DFT results

[r2SCAN on HSE06 geometries] wurtzite GaN, Li_Ga-Sn_Ga complex, charge 0, spin 1/2, about C1 symmetry, nucleus: Ga with 4 N at 1.93 to 1.95 Å, 1.94 Å from the atom with the most spin (remark: the isotropic part lacks core polarization; in a test radical the isotropic part was over 25% off the all-electron value): gallium-69 contact hyperfine constant = -102 MHz, axial hyperfine coupling constant b of ⁶⁹Ga (with A∥ = a + 2b) = -0.74 MHz